First-principles data

neutral Ar atom interacting with a neutral Pt atom in vacuum, lowest state found, referenced to the free atoms; scalar-relativistic Hartree-Fock (remark: not checked against measurements; lacks spin-orbit coupling, which matters here); interatomic potential at 1 Å 146.1 eV; interatomic potential at 1.1 Å 93.74 eV; interatomic potential at 1.2 Å 61.23 eV; interatomic potential at 1.3 Å 40.31 eV; interatomic potential at 1.4 Å 26.54 eV; interatomic potential at 1.5 Å 17.43 eV
an O vacancy near the interface of amorphous SiO2 on amorphous InGaZnO4 (model 2), 2.3 Å into the amorphous InGaZnO4 from interface 1, total charge +1, reaction: H in the O vacancy → the vacancy + H on a nearby anion; DFT (r2SCAN) (remark: one path at one site in one model; may include a change elsewhere in the stack; not checked against measurements); barrier for the forward reaction 1.39 eV
interstitial hydrogen in amorphous indium gallium zinc oxide (In:Ga:Zn = 1:1:4), model 2 (156 atoms/cell); HISS + transition-state theory with r2SCAN prefactors (remark: a learned potential made the glass; the activation energy is too high, to judge by measurements); Arrhenius activation energy of the defect diffusivity (q = +1, 100–400 °C) 1.43 eV; log10 of the frequency factor D0 for diffusion in cm²/s, charge +1, 100–400 °C -0.9
Mo [Im-3m], solute W on the (110) surface, unreconstructed, with the step along [1-11], on the vicinal (5 4 -1) surface with terraces 11.5 Å wide, one W per 8.1 Å of step, with W in place of a top-layer Mo atom at the step's foot; r2SCAN+rVV10 on rescaled PBEsol geometries; W site moment, m(W) 0.0 Bohr magnetons
fragmentation of surface-bound Al(C2H5)3 into Al(C2H5)2 and C2H5 adsorbates on Al-terminated RuAl(100) after preadsorption of 15.8 × 10¹⁴ O atoms/cm², 1.07 nm² of surface per periodic cell; harmonic transition-state theory on RPBE//rev-vdW-DF2 (remark: the surface itself rearranges; an adsorbed state may be short-lived; it may split as it lands; may include a further rebuilding of the surface; may be too fast, as any rise to the separated fragments isn't counted); log10 of the forward rate constant in s⁻¹ at 200 °C 11.8; log10 of the forward rate constant in s⁻¹ at 300 °C 11.9; log10 of the forward rate constant in s⁻¹ at 400 °C 12.0
α-cristobalite SiO2(101) terminated by 4.9 non-geminal single silanol groups per nm², reaction O-Ru(EtCp)* + H2 → O-RuH* + EtCpH (co-reactant's ligand exchange; following O-H* + Ru(EtCp)(dmpd) → O-Ru(EtCp)* + Hdmpd; the grafted Ru is bonded to one O and one OH of the surface; dmpd = 2,4-dimethylpentadienyl), cell cross-section 1.63 nm² parallel to the surface; r2SCAN+rVV10 (remark: not checked against measurements; the reference surface relaxed to a lower form); binding energy before reaction (negative if bound) -0.45 eV; reaction energy after desorption of the gaseous product, relative to the separated reactants 3.08 eV; reaction energy from separated reactants to separated products, best site found 2.89 eV
Al [Fm-3m, #225], [011]-oriented step edge on the (100) face, average over 8-fold coordinated Al atoms (neighbors within 3.41 Å) on the stepped (7 -1 1) surface with 9.9 Å wide terraces and unreconstructed single-layer steps; DFT (PBEsol); outward displacement from the bulk position normal to the vicinal surface -0.01 Å; mean bond-length relaxation (d − d_bulk)/d_bulk -0.1 %
the aqueous oxidation of the Ge-Ge bond of GeH(GeH3)F-GeH3 (a cluster model of germanium) by peracetic acid, 3 further explicit waters, etchant at 1 mol/L, an alternative to the lowest path found, one-step oxidation; ωB97M-V/SMD//B3LYP-D4 (remark: this method missed its lab check; probably too high, as this functional overestimates saddles with a long O-O bond; ωB97M-V's barriers for Ge and SiGe are far above those from measured etch rates); overall free-energy barrier ΔG‡ (25 °C, largest climb from the reactants or any earlier minimum) 125.9 kJ mol⁻¹
wurtzite Al0.67Sc0.33N co-doped with Mg (4.17% of cation sites) and Si (4.17% of cation sites), 0 GPa, Al28Sc16Si2Mg2N48 quasirandom supercell, single configuration; hybrid DFT (HSE06) (remark: not checked against measurements); cell length a 3.264 Å; c-axis length 5.009 Å
free-standing (112) slab of tetragonal (P42/nmc) Hf0.5Zr0.5O2 with 8 cation layers, clean film at a biaxial strain of +3%, Hf planes alternating with Zr planes, indexed to a 3.6 × 3.6 × 5.2 Å bulk cell; r2SCAN+rVV10 (remark: not checked against measurements; it may have no barrier to the lower form; only metastable); diagonal component of the surface stress tensor along the 5.21 Å cell edge (tension positive) -5.77 N/m; surface stress perpendicular to the 5.21 Å cell edge (tensile positive) 3.14 N/m; shear surface stress along the 5.21 Å cell edge (absolute value) 0.02 N/m
Mg on Ti sites of the (011) twin boundary in the C54 polymorph of TiSi2, 3.53 nm⁻² solute, setting a < b < c; PBEsol + Landauer transport (remark: the same calculation in r2SCAN missed its lab check on pure metals' clean boundaries; may not be converged); solute contribution to the specific grain boundary resistance 1.54 fΩ m²; RA 2.32 fΩ m²; mean electron reflection probability 58.7 %; Landauer conductance divided by cross-sectional area 0.2526 ×10¹⁵ S/m²
gaseous InCl3(PH3), name: trichloro(phosphine)indium; CCSD(T)//ωB97X-D3(BJ) (remark: not checked against measurements); first vertical ionization energy 11.08 eV; EA_vert 0.42 eV; EA (adiabatic, anion made up of loosely associated fragments) 1.85 eV; negative-ion vertical detachment energy (ion made up of loosely held fragments) 3.58 eV
O-precovered Ru(0001) (0.25 ML, hcp sites, 2×2), reacted SiBr4 (split into Br2Si (on O and Ru) and 2 × Br (on Ru)), surface coverage 0.99 nm⁻²; r2SCAN on r2SCAN+rVV10 geometries (remark: other products may be lower); work function Φ of the adsorbate/substrate system 5.38 eV
the gas-phase dissociation MnBr(CO)4⁻ → Mn(CO)4 + Br⁻; ωB97M-V//ωB97X-D3(BJ) (remark: not checked against measurements; a ground state's spin is unsure); energy of dissociation at 0 K 2.40 eV
amorphous In-Ga-Zn-O (In:Ga:Zn = 3:1:1), O atom (bonded to 2 In and 1 Ga; 3.29 Å from the defect) at an O vacancy holding two H (charge +2; as one H on metal and a hydroxyl; the missing O was bonded to 3 In and 1 Ga; nearest metals Ga at 1.7 Å, In at 2.3 Å, In at 2.6 Å, In at 2.9 Å and In at 3.3 Å); HSE06 on r2SCAN geometries (remark: such values missed their lab check; a learned potential made the glass); ¹⁷O C_Q 6.12 MHz
bare wurtzite ZnO(10-10), etch step *Zn + *OH + HCl(g) → *Zn-Cl + H2O(g) (HCl turning OH into H2O; once the site has reacted with 1 HCl), 1.34 nm² cell; r2SCAN+rVV10; equilibrium length of the product's new Zn-Cl bond 2.49 Å
gas-phase bond fission of NiHF yielding NiH + F; r2SCAN-D4//ωB97X-D3(BJ) (remark: not checked against measurements); BDE(0 K) 4.55 eV
adsorbed TiHF3 on the Al-terminated γ-TiAl(110) surface; rev-vdW-DF2; total net Bader charge summed over the adsorbate atoms -2.04 e; change in work function due to adsorption of one adsorbate per 1.37 nm² 0.22 eV; maximum harmonic vibrational wavenumber of the adsorbate 1276 cm⁻¹
HCl* + O* → OH* + Cl* on an Si-terminated tetragonal-phase MoSi2(112) slab; optB88-vdW//rev-vdW-DF2 (remark: the same calculation in rev-vdW-DF2 missed its lab check; the surface itself rearranges; the top lies below the separated reactants or products); activation energy Ea (reference: reactants adsorbed separately) -0.01 eV
3C-CSi, Ge substituting for C; hybrid DFT (HSE06); d_min(Ge–Si), q = +2 2.20 Å; Ge dopant offset from the lattice site at q = +2 0.04 Å; d_min(Ge–Si), q = +1 2.18 Å; Ge dopant offset from the lattice site at q = +1 0.05 Å
the gas-phase ion-pair formation e⁻ + BMe2(StBu) → BMe2⁺ + StBu⁻ + e⁻; r2SCAN-D4//ωB97X-D3(BJ) (remark: not checked against measurements); thermochemical reaction threshold ΔE(0 K) 8.45 eV
MgCp2 adsorbed on Si(111), with one H on each top Si atom, non-dissociative adsorption, θ = 0.87 nm⁻²; ωB97M-V//r2SCAN+rVV10 (remark: not checked against measurements); binding energy to the surface (negative if bound) -0.45 eV
isolated In atom on defective free-standing ML GaSe (one V_Se, upper face), relaxed adsorption configuration, approached from below; r2SCAN+rVV10; QTAIM charge of In 0.66 e; Hirshfeld atomic spin moment, In 0.00 Bohr magnetons; N↑ − N↓ 1 Bohr magnetons; shortest In–Se interatomic distance 3.03 Å
graphitic-like hexagonal ZnO (planarity enforced) with all-Mg cation columns along c making up 50% of the cation sites, Zn24Mg24O48 supercell, zero stress; r2SCAN+rVV10; volume/cation 22.12 Å^3; ratio of lattice constants c/a 1.234